DFT results

We ran HSE on CdZn<sub>4</sub>Te<sub>4</sub>S (Imm2) and found that its calculated band gap E<sub>g</sub> is 2.02 eV. We ran GGA-PBEsol on Sc<sub>4</sub>Ge<sub>7</sub>Cl (Cmcm) and found that its calculated band gap E<sub>g</sub> is 0.00 eV. We ran HSE on Li<sub>6</sub>O<sub>2</sub>Te (Fmmm) (spin-unpolarized) and found that its calculated band gap E<sub>g</sub> is 2.85 eV. We ran HSE on Li14MnO8H (Cm) and found that its calculated band gap E<sub>g</sub> is 3.67 eV. When Se<sub>8</sub>S (C2) is calculated with HSE, the calculated band gap E<sub>g</sub> is 1.67 eV. When SrNb<sub>2</sub>Se<sub>4</sub> (P2<sub>1</sub>2<sub>1</sub>2<sub>1</sub>) is calculated with HSE, the calculated band gap E<sub>g</sub> is 1.09 eV. We ran r2SCANh on Y<sub>8</sub>AgIn<sub>7</sub>O<sub>24</sub> (P-1) and found that its calculated band gap E<sub>g</sub> is 1.52 eV. When CuCd<sub>3</sub>InS<sub>5</sub> (P1) is calculated with r²SCAN, the calculated band gap E<sub>g</sub> is 0.59 eV. We ran HSE06+D3 on BiInF<sub>8</sub> (C2) and found that its calculated band gap E<sub>g</sub> is 3.60 eV. When In<sub>14</sub>NbTe<sub>14</sub> (P-1) is calculated with HSE, the calculated band gap E<sub>g</sub> is 0.49 eV. When HfSn<sub>2</sub>F<sub>8</sub> (C2/m) is calculated with HSE, the calculated band gap E<sub>g</sub> is 5.06 eV. We ran r2SCAN+rVV10 on post-perovskite CaPtO<sub>3</sub> and found that its calculated band gap E<sub>g</sub> is 1.67 eV. When alpha-SnS is calculated with r2SCAN+rVV10, the calculated band gap E<sub>g</sub> is 0.98 eV. As measured, it has a band gap of 1.1 eV (herzenbergite, indirect). We ran r2SCANh on Ag2CdGeS4 (Pmn21) and found that its calculated band gap E<sub>g</sub> is 1.74 eV. As measured, Ag2CdGeS4 (orthorhombic) has a band gap of 2.32 eV. When (AsH3)(H2S)7(As4S4)4 (P1) is calculated with an optimally tuned hybrid with spin-orbit coupling, the calculated band gap E<sub>g</sub> is 3.37 eV. When VSbO5 (P-1) is calculated with r²SCAN, the calculated band gap E<sub>g</sub> is 2.46 eV. When LaO (P3m1) is calculated with r2SCAN+rVV10, the calculated band gap E<sub>g</sub> is 0.00 eV. In the lab, LaO (NaCl type, Fm-3m) shows a band gap of 0 eV (metallic, no gap). When PtInSn (F-43m) is calculated with r²SCAN, the calculated band gap E<sub>g</sub> is 0.00 eV. We ran HSE on K<sub>14</sub>Zn<sub>3</sub>As<sub>6</sub>O (R-3) and found that its calculated band gap E<sub>g</sub> is 1.27 eV. We ran HSE on Hf<sub>2</sub>CN (R-3m) and found that its calculated band gap E<sub>g</sub> is 0.00 eV. We ran r²SCAN on Mg<sub>4</sub>Ti<sub>6</sub>O<sub>4</sub>N<sub>5</sub> (Cmmm) and found that its calculated band gap E<sub>g</sub> is 0.00 eV. When Ti<sub>4</sub>SnO<sub>10</sub> (P-1) is calculated with r2SCANh, the calculated band gap E<sub>g</sub> is 3.20 eV. We ran r²SCAN on La<sub>2</sub>In<sub>3</sub>Pb<sub>5</sub> (Cmmm) and found that its calculated band gap E<sub>g</sub> is 0.00 eV. When Ba<sub>8</sub>Sr<sub>8</sub>Ca<sub>7</sub>GdTaMo<sub>7</sub>O<sub>48</sub> (P1) is calculated with HSE, the calculated band gap E<sub>g</sub> is 3.51 eV. When YPaO4 (I41/amd) is calculated with DD-RSH-CAM with spin-orbit coupling, the calculated band gap E<sub>g</sub> is 5.75 eV. When KBe<sub>6</sub>IBr<sub>12</sub> (R-3) is calculated with HSE, the calculated band gap E<sub>g</sub> is 4.08 eV. We ran HSE06+D3 on CuCl<sub>2</sub> (Pnnm) and found that its calculated band gap E<sub>g</sub> is 2.88 eV. We ran GW (G0W0 from r2SCAN) on sodalite-type Ca<sub>4</sub>Al<sub>6</sub>O<sub>13</sub> (start: r²SCAN) and found that its calculated band gap E<sub>g</sub> is 6.75 eV. When Li<sub>3</sub>Mg<sub>2</sub>FeO<sub>6</sub> (C2/m) is calculated with r2SCAN+U, the calculated band gap E<sub>g</sub> is 1.45 eV. When Er<sub>2</sub>CdS<sub>4</sub> spinel is calculated with HSE (remark: 4f levels left out), the calculated band gap E<sub>g</sub> is 2.10 eV. Experimentally, it has a band gap of 1.8 eV (spinel). When AlP (Fd-3) is calculated with DD-RSH-CAM, the calculated band gap E<sub>g</sub> is 3.22 eV. Experimentally, AlP (zincblende, F-43m) has a band gap of 2.42 eV (300 K, indirect). We ran HSE on LiSr<sub>7</sub>Ir<sub>16</sub>O<sub>48</sub> (Cm) and found that its calculated band gap E<sub>g</sub> is 0.74 eV.